Simulation summary

compound; system; method; remark; φBn at the interface where P points from the electrode into the film [eV]; EC − EF at the interface that the polarisation points towards [eV]; φBp at the interface where P points from the electrode into the film [eV]; EF − EV at the interface that the polarisation points towards [eV]
(0001)-oriented wurtzite Al0.86B0.14N between short-circuited silicon-terminated NiSi2(111) electrodes; 8 cation planes thick, ordered alloy (minority cations in zigzag chains), epitaxially strained fluorite-structure NiSi2, ideally abrupt interfaces, single polar domain; LDA on r²SCAN+rVV10 geometries; "the same calculation in HSE06 missed its lab check; the electrode is strained by up to 5.8%; an electrode reconstructed"; 1.84; 2.43; 2.77; 2.18
metal-ferroelectric-metal stack of (001)-oriented P4mm KNbO3 and Fe(001) electrodes at zero bias; 17-cation-layer film, KO termination, bcc-Fe strained to the film lattice, abrupt monodomain model; LDA on r²SCAN+rVV10 geometries; "the same calculation in HSE06 missed its lab check; sensitive to the k-mesh; carriers spilled into the film in r2SCAN+rVV10, so barriers and fields reflect a pinned band edge, not the interface"; 0.20; -0.45; 1.32; 1.97
a shorted capacitor of polar (Pca21) Hf0.5Zr0.5O2 (111) between Pt(111) electrodes; 6 cation planes thick, ordered alloy, fcc Pt strained to fit the film, abrupt single-domain model, polarization counted from cubic fluorite, with Y in place of all the outermost cations and 1/2 O removed for each outermost cation at its top interface, polarized away from the top interface; PBEsol on r²SCAN+rVV10 geometries; the same calculation in HSE06 missed its lab check; 3.02; 2.12; 0.99; 1.88
shorted capacitor of polar (Pca21) Hf0.5Zr0.5O2 (001) on Ti-ended TiN(111) and under Au(111); 8 cation planes thick, ordered alloy, rock-salt TiN and fcc Au strained to fit the film, abrupt single-domain model, polarization counted from cubic fluorite, polarized away from the top interface; r²SCAN+rVV10; "the same calculation in HSE06 missed its lab check; the film became distorted at an interface"; 2.34; 0.40; 2.29; 4.22